Computed values

Q: What does SCAN+rVV10 give for MgCuP (P6_3/mmc, hexagonal) (remark: doubtful: it includes the strain energy of another functional's geometry)?
A: The formation energy per atom is -0.45 eV/atom.